Computed values

CdHgS2 (P-4m2, No. 115) / r2SCAN+rVV10 and r2SCAN (remark: signs depend on the cell's orientation) / piezoelectric stress coefficient e15: -0.61 C/m2 / piezoelectric stress coefficient e31: -0.47 C/m2